Simulation summary

| compound | functional | remark | Gibbs energy of reaction at 700 K and 1 bar [kJ/mol] |
|---|---|---|---|
| gas-phase reaction [CaMe2]2 → 2 CaMe2 | ωB97M-V//PBE0-D3(BJ) | not checked against measurements | 71 |